Simulation summary

Within r2SCAN+U, Sr2Pb2Cu2RuO8Cl [P4/mmm] is found to have a minimum Ru–O interatomic distance of 1.93 Å, a minimum Cu–O interatomic distance of 1.94 Å, a minimum Pb–O interatomic distance of 2.44 Å, a minimum Sr–O interatomic distance of 2.76 Å and a minimum Pb–Cl interatomic distance of 3.35 Å.
C14H14CdN6O3S2 [C2/c, no. 15] was studied in r2SCAN+rVV10, where its minimum C–S interatomic distance equals 1.63 Å and its minimum Cd–N interatomic distance equals 2.31 Å.
Within r2SCAN, AgAuZn5 intermetallic [P4/mmm, no. 123] is found to have a minimum Au–Zn interatomic distance of 2.62 Å and a minimum Ag–Zn interatomic distance of 2.74 Å.
Within r2SCAN, ErMgInS4 (erbium magnesium indium sulfide) [Imma, no. 74] is found to have a minimum In–S interatomic distance of 2.48 Å, a minimum Mg–S interatomic distance of 2.61 Å and a minimum Er–S interatomic distance of 2.69 Å.
NaCuPtO4 (sodium copper platinum oxide) [C2/m, no. 12] was studied in r2SCAN+U, where its minimum Cu–O interatomic distance equals 1.87 Å, its minimum Pt–O interatomic distance equals 1.98 Å and its minimum Na–O interatomic distance equals 2.17 Å.
Within r2SCAN, Ni4CuZn2 intermetallic [Immm, no. 71] is found to have a minimum Ni–Ni interatomic distance of 2.38 Å, a minimum Ni–Cu interatomic distance of 2.40 Å and a minimum Zn–Zn interatomic distance of 2.49 Å.
Sr2Au3InSn4 intermetallic [P-4m2, no. 115] was studied in r2SCAN, where its minimum Au–Sn interatomic distance equals 2.67 Å, its minimum In–Sn interatomic distance equals 2.87 Å and its minimum Sr–Au interatomic distance equals 3.53 Å.
Within r2SCAN, Na2AcTcN4 (sodium actinium technetium nitride) [Pmn2_1, no. 31] is found to have a minimum Tc–N interatomic distance of 1.79 Å, a minimum Na–N interatomic distance of 2.33 Å and a minimum Ac–N interatomic distance of 2.41 Å.